crystal	space group	theory	calculated band gap [eV]
Fe₄Na₃O₈	C2/m, #12	DFT (r2SCAN)	0.36